Crystal	System	Functional	Remark	Anion energy change on optimisation from the neutral molecule's geometry [eV]
gaseous MoOCl(NEtMe)	name: chloro(ethylmethylamido)oxomolybdenum	ωB97M-V//ωB97X-D3(BJ)	a ground state's spin is unsure	-0.15
gaseous MoCl(NH2)	name: amidochloromolybdenum	ωB97M-V//ωB97X-D3(BJ)	a ground state's spin is unsure	-0.18
gaseous NiCpH	name: (cyclopentadienyl)hydridonickel	ωB97M-V//ωB97X-D3(BJ)	-	-0.18